Crystal	Case	Functional	Remark	Result
oxidation in aqueous solution of the Si-Si bond in SiF-Si at a corner atom of a ten-silicon-atom cage capped with H, mimicking a (111) face, by H₂O₂ together with HCl	3 further explicit waters, etchant at 1 mol/L, its parts already together, multistep oxidation	r2SCAN-D4/SMD//B3LYP-D4	this method missed its lab check; the change with temperature is unreliable	log10 of the Eyring rate per bond in s⁻¹ (80 °C, 1 mol/L of preassociated etchant) -0.7
aqueous SiH(GeH₃)(OH)-GeH₃ + HF + H₃O⁺ reaction (Si–Ge cleavage, SiGe cluster model)	3 further explicit waters, etchant at 1 mol/L, its parts already together, associative path	r2SCAN-D4/SMD//B3LYP-D4	this method missed its lab check; the change with temperature is unreliable; ωB97M-V's barriers for Ge and SiGe are far above those from measured etch rates	log10 of the Eyring rate per bond in s⁻¹ (80 °C, 1 mol/L of preassociated etchant) -2.5
aqueous hydrolysis of the Si-O bond of the silicon cluster model SiH₂(SiH₃)-OH	3 further explicit waters, in pure water, associative path	PBE0-D3(BJ)/SMD//B3LYP-D4	this method missed its lab check; the change with temperature is unreliable	log10 of the Eyring rate per bond in s⁻¹ (80 °C, in pure water) -1.6; log10 of the Eyring rate per bond in s⁻¹ (160 °C, in pure water) -0.5
Al–O bond cleavage in AlF₂(H₂O)-OAl(OH)₂(H₂O) (a cluster model of Al₂O₃) by HF in aqueous solution	3 further explicit waters, etchant at 1 mol/L, a path on which the metal first binds the new group	LC-ωPBE-D3(BJ)/SMD//B3LYP-D4	this method missed its lab check; the change with temperature is unreliable; the metal has fewer neighbors than in many solids, so may react far more easily than its film; the metal may hold too few waters; ωB97M-V's barriers on metals are below measured ones; forms with a further bridge, which can be much lower, were left out	log10 of the Eyring rate per bond in s⁻¹ (80 °C, 1 mol/L of etchant) 7.4
the aqueous cleavage of the Si-N bond of SiF2-NH in the ring SiF2NH(SiH2NH)3 (a cluster model of silicon nitride) by F⁻	3 further explicit waters, etchant at 1 mol/L, associative path	LC-ωPBE-D3(BJ)/SMD//B3LYP-D4	this method missed its lab check; the change with temperature is unreliable; ωB97M-V's Si-N barriers are far below those from measured etch rates	log10 of the Eyring rate per bond in s⁻¹ (80 °C, 1 mol/L of etchant) 2.4
the aqueous cleavage of the Si-Si bond of SiH(OH)-Si on an edge of a ten-atom cage cut from silicon and capped with H, as on a (100) face (a cluster model of silicon) by acid hydrolysis with H3O⁺	3 further explicit waters, etchant at 1 mol/L, direct path with no adduct	r2SCAN-D4/SMD//B3LYP-D4	this method missed its lab check; the change with temperature is unreliable; probably too high, as the hydronium must stay beside the bond	log10 of the Eyring rate per bond in s⁻¹ (80 °C, 1 mol/L of etchant) -8.7; log10 of the Eyring rate per bond in s⁻¹ (160 °C, 1 mol/L of etchant) -6.8
the aqueous cleavage of the Ge-Ge bond of GeH2(GeH3)-GeH3 (a cluster model of germanium) by HF2⁻	2 further explicit waters, etchant at 1 mol/L, direct path with no adduct	LC-ωPBE-D3(BJ)/SMD//B3LYP-D4	this method missed its lab check; the change with temperature is unreliable; a lower path may exist; ωB97M-V's barriers for Ge and SiGe are far above those from measured etch rates	log10 of the Eyring rate per bond in s⁻¹ (80 °C, 1 mol/L of etchant) -12.5
Ge-H bond scission in GeH₃-H by OH⁻ with N(CH₃)₄⁺ in water	3 further explicit waters, etchant at 1 mol/L, its parts already together, associative path	r2SCAN-D4/SMD//B3LYP-D4	this method missed its lab check; the change with temperature is unreliable; rough, as its top isn't a saddle; ωB97M-V's barriers for Ge and SiGe are far above those from measured etch rates	log10 of the Eyring rate per bond in s⁻¹ (80 °C, 1 mol/L of preassociated etchant) -5.2
Si-O bond breaking by HF₂⁻(aq) in SiO₂ modeled as a Si(OSiH₃)(OH)₂-OSiH₃ cluster	4 further explicit waters, etchant at 1 mol/L, associative path	r2SCAN-D4/SMD//B3LYP-D4	this method missed its lab check; the change with temperature is unreliable	log10 of the Eyring rate per bond in s⁻¹ (80 °C, 1 mol/L of etchant) 6.3
Sc–O bond cleavage in Sc(OH)F(H₂O)-OSc(OH)₂(H₂O) (a cluster model of Sc₂O₃) by H₃PO₄ in aqueous solution	3 further explicit waters, etchant at 1 mol/L, a path on which the metal first binds the new group	r2SCAN-D4/SMD//B3LYP-D4	this method missed its lab check; the change with temperature is unreliable; the metal has fewer neighbors than in many solids, so may react far more easily than its film; the metal may hold too few waters; ωB97M-V's barriers on metals are below measured ones; forms with a further bridge, which can be much lower, were left out	log10 of the Eyring rate per bond in s⁻¹ (80 °C, 1 mol/L of etchant) 6.2; log10 of the Eyring rate per bond in s⁻¹ (160 °C, 1 mol/L of etchant) 7.3
aqueous oxidation of the Si-H bond of SiH₂(GeH₃)-H (a SiGe cluster model) by H₂O₂ with HF	3 further explicit waters, etchant at 1 mol/L, its parts already together, multistep oxidation	LC-ωPBE-D3(BJ)/SMD//B3LYP-D4	this method missed its lab check; the change with temperature is unreliable	log10 of the Eyring rate per bond in s⁻¹ (80 °C, 1 mol/L of preassociated etchant) -12.1
OH⁻ attack on the Si-C bond of SiF₃-CH=CH₂ in water, a cluster model of pristine or plasma-treated low-k dielectric	3 further explicit waters, etchant at 1 mol/L, associative path	PBE0-D3(BJ)/SMD//B3LYP-D4	this method missed its lab check; the change with temperature is unreliable	log10 of the Eyring rate per bond in s⁻¹ (80 °C, 1 mol/L of etchant) -5.8